tetragonal Li7BiTe2 (space group I4/mmm) by r2SCANh => net spin moment 0.0 Bohr magnetons per atom
Sr2IrO3 (space group Immm) by DFT-r2SCAN => atomic volume 15 Å3/atom